DFT results

PbGeTeO6 [P312, No. 149], element: Te; PBEsol, harmonic; lowest non-acoustic phonon frequency at Γ using the PBEsol functional (negative values denote imaginary modes) 79 cm⁻¹; highest zone-centre vibrational frequency in PBEsol neglecting LO–TO splitting 673 cm⁻¹; lowest cell-doubling zone-boundary phonon frequency from PBEsol (imaginary frequencies given as negative) 45 cm⁻¹; largest imaginary phonon frequency from PBEsol (shown as negative, 0 if none) 0 cm⁻¹; maximum phonon frequency (PBEsol) 693 cm⁻¹; ⟨ω_ph⟩ from PBEsol 363 cm⁻¹
VO [Pmmn]; r2SCAN+rVV10; magnetization M 0.00 μB per atom
Ru2Be3 [P4/mbm, No. 127]; DFT (PBEsol); mean linear thermal expansion coefficient at room temperature (full QHA, PBEsol) 8.0 ×10⁻⁶ K⁻¹; PBEsol percentage of the other modes' thermal expansion cancelled at room temperature by phonons that stiffen on expansion 0.0 %
YPt3H4 [P6_3/mmc, No. 194]; r2SCAN meta-GGA; theoretical density 13.33 g/cc; energy relative to competing phases 100 meV per atom; cohesive energy 4.25 eV atom⁻¹; DOS at E_F 0.239 per eV per atom
La2ThBe3Si3 [P63/mmc]; r2SCAN+rVV10; maximum on-site magnetic moment 0.05 μ_B; magnetization 0.02 T; spin polarization ratio at the Fermi energy (absolute value) 5 %
Ca2Tl6N [P-3m1, No. 164]; r2SCAN+rVV10; ΔE_f -0.37 eV atom⁻¹
CaNH [R3m, No. 160]; r2SCAN meta-GGA; theoretical density 2.71 g/cc; energy relative to competing phases 35 meV per atom; cohesive energy 3.96 eV atom⁻¹
BaNi2Si [P6_3/mmc, No. 194]; DFT (PBEsol); magnetization M 0.00 μB per atom